First-principles data

At the DFT-r2SCAN level, Al$_{7}$As$_{6}$GaP$_{2}$ (space group Pm, No. 6) (-1% biaxial strain in the (100) plane) shows a calculated band gap of 1.67 eV. According to DFT-HSE06, InPt$_{3}$ (space group I4/mmm, No. 139) (+2.4% uniaxial strain along [110], other dimensions held) has a calculated band gap of 0.00 eV. In the lab, unstrained InPt3 (Cu3Au type, Pm-3m) shows a band gap of 0 eV (a metal, no gap). According to HISS+SOC, B$_{4}$VW (space group Pmmm, No. 47) (+2% uniaxial strain along [100]) has a calculated band gap of 0.00 eV. At the DFT-HSE06 level, Ga3N2P (space group Cmc21) shows a calculated band gap of 2.94 eV.